When gaseous SiHF2 (name: difluorosilyl radical) is calculated with B2GP-PLYP-D3(BJ)//ωB97X-D3(BJ) (remark: not checked against measurements), the vertical IP is 9.67 eV, the vertical electron affinity EA_v is 0.97 eV and the VDE (anion) is 2.20 eV.